Computed values

Within r2SCAN+U, ZnInMoO4 (space group Imma) is found to have a bulk modulus of 162 GPa.
Within r2SCAN+U, V<sub>3</sub>YSr<sub>8</sub>O<sub>16</sub> (space group #83) is found to have a bulk modulus of 125 GPa.
Within r2SCAN+D4, GaBiSe<sub>2</sub> (space group #166) is found to have a bulk modulus of 41 GPa.
V<sub>2</sub>TiO<sub>4</sub> (space group #227) was studied in r²SCAN, where its bulk modulus equals 188 GPa.
VMg<sub>4</sub>O<sub>5</sub> (space group #139) was studied in r2SCAN+U, where its bulk modulus equals 171 GPa.
Within r2SCAN+D4, La2I2Br (space group C2/m) is found to have a bulk modulus of 18 GPa.
Within r2SCAN+U, Mo<sub>2</sub>Fe<sub>2</sub>O<sub>9</sub> (space group #36) is found to have a bulk modulus of 31 GPa.
GaV<sub>3</sub>Hf<sub>2</sub> (space group #194) was studied in r²SCAN, where its bulk modulus equals 117 GPa.